Calculated properties

W(NtBu)2(NMe2)2 adsorbed on bare rutile TiO2(110), coverage 0.65 per nm², reacted: split into WC10H24N3 (on O and Ti) and C2H6N (on Ti), 1 W-N bond opened / HSE06-D3//r2SCAN+rVV10 (remark: not checked against measurements; depends on the slab's thickness; other products may be lower) / reactive adsorption energy E_ads vs. gas-phase adsorbate (more negative = stronger binding) -3.23 eV
TMG on clean Ni(100), coverage 1.04 per nm², reacted: split into GaCH3 (on Ni) and 2 × CH3 (on Ni), 2 Ga-C bonds opened / vdW-DF2 (remark: the same calculation in r2SCAN+rVV10 missed its lab check; other products may be lower) / reactive adsorption energy E_ads vs. gas-phase adsorbate (more negative = stronger binding) -1.30 eV
EtOH adsorbed on bare monoclinic ZrO2(001), coverage 0.93 per nm², reacted: split into C2H5O (on Zr) and H (on O), 1 O-H bond opened / HSE06-D3//r2SCAN+rVV10 (remark: the surface is metastable, as it has a lower form; other products may be lower) / reactive adsorption energy E_ads vs. gas-phase adsorbate (more negative = stronger binding) -2.84 eV
XeF2 on Si(111) terminated by one CH3 group per surface Si atom, coverage 0.87 per nm², reacted: split into Xe (unbound), CH3F (with CH3 from the surface, unbound) and F (on Si), 2 Xe-F bonds opened / HSE06-D3//r2SCAN+rVV10 (remark: not checked against measurements; other products may be lower) / reactive adsorption energy E_ads vs. gas-phase adsorbate (more negative = stronger binding) -4.84 eV
F2 adsorbate on a clean GaAs(110) substrate, coverage 0.74 per nm², reacted: split into F (on As) and F (on Ga), 1 F-F bond opened / RPBE-D3//r2SCAN+rVV10 (remark: the same calculation in r2SCAN+rVV10 missed its lab check) / reactive adsorption energy E_ads vs. gas-phase adsorbate (more negative = stronger binding) -5.76 eV
acetylacetone (enol) adsorbed on bare diamond(100), with symmetric dimers (2×1), coverage 0.99 per nm², reacted: split into C5H7O2 (on C) and H (on C), 1 O-H bond opened and 1 C-O bond formed / rev-vdW-DF2//r2SCAN+rVV10 (remark: the same calculation in r2SCAN+rVV10 missed its lab check; other products may be lower) / reactive adsorption energy E_ads vs. gas-phase adsorbate (more negative = stronger binding) -5.72 eV
SF6 adsorbed at the bare (0001) face of β-Si3N4, coverage 0.67 per nm², reacted: split into SF2 (on N) and 4 × F (on Si), 4 S-F bonds opened / RPBE-D3//r2SCAN+rVV10 (remark: not checked against measurements; the surface is metastable, as it has a lower form; other products may be lower) / reactive adsorption energy E_ads vs. gas-phase adsorbate (more negative = stronger binding) -12.23 eV
SiH2Cl2 adsorbed on bare IrO2(110), coverage 0.83 per nm², reacted: split into SiHCl (on Ir and O), H (on O) and Cl (on Ir), 1 Si-H and 1 Si-Cl bonds opened / rev-vdW-DF2 (remark: the same calculation in r2SCAN+rVV10 missed its lab check; the thin slab distorts; other products may be lower) / reactive adsorption energy E_ads vs. gas-phase adsorbate (more negative = stronger binding) -4.21 eV
atomic N adsorbed on GaN(0001), with three Cl for every four top Ga atoms, coverage 0.95 per nm², reacted: NCl (with Cl from the surface, on Ga) / HSE06-D3//r2SCAN+rVV10 (remark: not checked against measurements; the slab has an unscreened polarization field; other products may be lower) / reactive adsorption energy E_ads vs. gas-phase adsorbate (more negative = stronger binding) -1.72 eV
TDMASn precursor on a clean Cu(100) surface, coverage 0.99 per nm², reacted: split into SnC6H18N3 (on Cu) and C2H6N (on Cu), 1 Sn-N bond opened / r2SCAN+rVV10 (remark: this method missed its lab check; other products may be lower) / reactive adsorption energy E_ads vs. gas-phase adsorbate (more negative = stronger binding) -3.59 eV
O2 on α-cristobalite SiO2 (101) with 4.9 Si-H groups per square nanometre, coverage 0.61 per nm², reacted: O2H (with H from the surface, on Si) / HSE06-D3//r2SCAN+rVV10 (remark: not checked against measurements; other products may be lower) / reactive adsorption energy E_ads vs. gas-phase adsorbate (more negative = stronger binding) -2.30 eV
ZrCp(NMe2)3 adsorbed on Si0.5Ge0.5(100), with OH on each dimer's Si and H on its Ge, on alternate sides of the row, coverage 0.82 per nm², reacted: ZrC11H24N3 (with H from the surface, on O) / RPBE-D3//r2SCAN+rVV10 (remark: not checked against measurements; one random arrangement of the alloy; other products may be lower) / reactive adsorption energy E_ads vs. gas-phase adsorbate (more negative = stronger binding) -2.01 eV
H2O2 on bare C-type (bixbyite) Y2O3(111), coverage 0.52 per nm², reacted: split into O2H (on Y) and H (on O), 1 O-H bond opened / rev-vdW-DF2//r2SCAN+rVV10 (remark: other products may be lower) / reactive adsorption energy E_ads vs. gas-phase adsorbate (more negative = stronger binding) -2.65 eV
SiH2Cl2 adsorbed on a hydroxylated MgO(111) surface with a bridging OH density of 13.1 nm⁻², coverage 1.09 per nm², reacted: split into SiH2 (on O) and 2 × Cl (unbound), 2 Si-Cl bonds opened / RPBE-D3//r2SCAN+rVV10 (remark: not checked against measurements; other products may be lower) / reactive adsorption energy E_ads vs. gas-phase adsorbate (more negative = stronger binding) -1.04 eV
SiHMe3 adsorbed on bare wurtzite ZnO(10-10), coverage 0.75 per nm², reacted: split into SiC3H9 (on O) and H (on Zn), 1 Si-H bond opened / HSE06-D3//r2SCAN+rVV10 (remark: not checked against measurements; other products may be lower) / reactive adsorption energy E_ads vs. gas-phase adsorbate (more negative = stronger binding) -1.81 eV
SiH2Cl2 adsorbed on the hydroxylated (1-102) surface of α-Al2O3 carrying 4.1 terminal and 4.1 bridging OH per nm², coverage 0.82 per nm², reacted: split into SiH2Cl (on O) and Cl (on Al), 1 Si-Cl bond opened / RPBE-D3//r2SCAN+rVV10 (remark: not checked against measurements; other products may be lower) / reactive adsorption energy E_ads vs. gas-phase adsorbate (more negative = stronger binding) -1.47 eV
N* on Co(0001) with 1 ML H* in fcc hollows, coverage 1.19 per nm², reacted: NH (with H from the surface, on Co) / vdW-DF2 (remark: not checked against measurements; other products may be lower) / reactive adsorption energy E_ads vs. gas-phase adsorbate (more negative = stronger binding) -4.95 eV
TaCl5 on bare C-type (bixbyite) In2O3(111), coverage 0.56 per nm², reacted: split into TaCl4 (on In and O) and Cl (on In), 1 Ta-Cl bond opened / rev-vdW-DF2//r2SCAN+rVV10 (remark: not checked against measurements; other products may be lower) / reactive adsorption energy E_ads vs. gas-phase adsorbate (more negative = stronger binding) -3.07 eV
HBr adsorbed on bare tetragonal SrTiO3(001) with TiO2 termination, coverage 0.83 per nm², reacted: split into Br (on Ti) and H (on O), 1 Br-H bond opened / ωB97M-V//r2SCAN+rVV10 (remark: not checked against measurements; the real surface's reconstruction is left out; other products may be lower) / reactive adsorption energy E_ads vs. gas-phase adsorbate (more negative = stronger binding) -2.00 eV
Si2Cl6 adsorbed on amorphous HfO2 with 6.7 F per nm², coverage 0.84 per nm², reacted: split into Si2FCl5 (with F from the surface, on Hf) and Cl (on Hf), 1 Si-Cl bond opened / ωB97M-V//r2SCAN+rVV10 (remark: not checked against measurements; one small patch, and a learned potential made the glass; the surface is metastable, as it has a lower form; other products may be lower) / reactive adsorption energy E_ads vs. gas-phase adsorbate (more negative = stronger binding) -1.33 eV
Si2H6 adsorbate on the clean (111) surface of palladium, coverage 0.95 per nm², reacted: split into 2 × SiH (on Pd) and 4 × H (on Pd), 4 Si-H and 1 Si-Si bonds opened / RPBE (remark: the same calculation in r2SCAN+rVV10 missed its lab check) / reactive adsorption energy E_ads vs. gas-phase adsorbate (more negative = stronger binding) -3.97 eV
CF2 on AlN(10-10) (F on every top Al, H on every top N, one each), coverage 1.08 per nm², reacted: CF3 (with F from the surface, on Al) / ωB97M-V//r2SCAN+rVV10 (remark: not checked against measurements; other products may be lower) / reactive adsorption energy E_ads vs. gas-phase adsorbate (more negative = stronger binding) -0.32 eV
NO adsorption on Ge(100)-2×1 with a single Cl on each atom of every dimer, coverage 0.78 per nm², reacted: its N on 2 Ge, inserted into a surface bond, and in the surface 1 Ge-Ge bond opened / RPBE-D3//r2SCAN+rVV10 (remark: not checked against measurements; other products may be lower) / reactive adsorption energy E_ads vs. gas-phase adsorbate (more negative = stronger binding) -0.14 eV
SiH2(NHtBu)2 adsorbed on bare Ti(0001), coverage 0.64 per nm², reacted: split into SiC8H21N2 (on Ti) and H (on Ti), 1 Si-H bond opened / rev-vdW-DF2 (remark: the same calculation in r2SCAN+rVV10 missed its lab check; other products may be lower) / reactive adsorption energy E_ads vs. gas-phase adsorbate (more negative = stronger binding) -3.80 eV
HBr adsorbate on a clean TiC(100) substrate, coverage 0.82 per nm², reacted: split into Br (on Ti) and H (on C), 1 Br-H bond opened / vdW-DF2 (remark: the same calculation in r2SCAN+rVV10 missed its lab check; other products may be lower) / reactive adsorption energy E_ads vs. gas-phase adsorbate (more negative = stronger binding) -1.79 eV
GaMe3 adsorbed on InP(100)-(2×2), ending in P dimers with one H each, coverage 0.72 per nm², reacted: split into GaC2H6 (on P) and CH3 (on P), 1 Ga-C bond opened / HSE06-D3//r2SCAN+rVV10 (remark: not checked against measurements; other products may be lower) / reactive adsorption energy E_ads vs. gas-phase adsorbate (more negative = stronger binding) -2.25 eV